formula & symmetry & system & functional & distance from the La atom to its nearest neighbour, Se (charge +1) [Å] & displacement of the La atom from the lattice site (charge +1) [Å] \\
\hline
rock salt PbSe & Fm-3m & lanthanum substitutional on lead & HSE & 3.00 & 0.00 \\